Calculated properties

Formula  Symmetry  Functional  Remark  Result
YMg4Ga2  #136  r2SCAN meta-GGA  metallic, and in good metals electrons carry most of the heat  bulk/shear modulus ratio 2.05; longitudinal sound velocity vL 4.99 km/s; transverse elastic wave velocity vt 2.71 km/s; Debye-averaged speed of sound 3.02 km/s; Debye temperature 324 K; minimum lattice thermal conductivity 0.75 W/(m·K)
Zr2TiAl3  #194  r2SCAN meta-GGA  -  titanium site moment 0.55 μB
HfIrCuIn  #216  r2SCAN meta-GGA  -  reflection dip wavelength λ_dip 560 nm; reflectance at the dip minimum 36 %
C4H16Fe3N4Se4  C2/c  r²SCAN+rVV10  -  occupation n_2p per N atom 4.0; VBM-referenced center of mass of the occupied N 2p partial DOS -6.94 eV; occupation n_1s per H atom 0.5; VBM-referenced center of mass of the occupied H 1s partial DOS -7.26 eV; occupation n_3d per Fe atom 6.3; VBM-referenced center of mass of the occupied Fe 3d partial DOS -3.79 eV
C13H11BrO2  P21  r²SCAN+rVV10  -  bulk modulus B 14 GPa
CuNiGeS4  #74  HSE06 hybrid DFT  -  calculated bandgap Eg for a single spin orientation 0.99 eV
sodium arsenide  #185  r2SCAN meta-GGA  -  calculated minimum direct band gap 0.66 eV
ordered Nb3Sn0.75Ge0.25  #47  r2SCAN meta-GGA  -  occupation n_4d per Nb atom 4.3; band center ε_4d − EF of occupied Nb states -1.81 eV; occupation n_5s per Sn atom 1.2; band center ε_5s − EF of occupied Sn states -8.34 eV; occupation n_5p per Sn atom 2.8; band center ε_5p − EF of occupied Sn states -3.18 eV
Ag2CuHgF6  P21/c  r²SCAN+U  -  absolute local spin moment on Cu including SOC 0.79 μB; net spin moment with SOC 1.00 μB per formula unit
PuNi3-type ThFe3  -  r2SCAN meta-GGA  metallic, and in good metals electrons carry most of the heat  bulk/shear modulus ratio 2.29; longitudinal sound velocity vL 4.10 km/s; transverse elastic wave velocity vt 2.15 km/s; Debye-averaged speed of sound 2.41 km/s; Debye temperature 282 K; minimum lattice thermal conductivity 0.73 W/(m·K)
Ba11Sr4  #136  r2SCAN meta-GGA  -  Vzz at the Sr nucleus 1.24 ×10²¹ V/m²; quadrupole asymmetry parameter for strontium 0.55; Sr quadrupolar coupling constant CQ (absolute value) 9.12 MHz; highest NQR transition frequency for Sr 1.48 MHz
SnB5O7F3  #36  r2SCAN meta-GGA  -  occupation n_5s per Sn atom 1.9; VBM-referenced center of mass of the occupied Sn 5s partial DOS -2.78 eV; occupation n_5p per Sn atom 0.7; VBM-referenced center of mass of the occupied Sn 5p partial DOS -4.16 eV; occupation n_2p per B atom 1.0; VBM-referenced center of mass of the occupied B 2p partial DOS -6.26 eV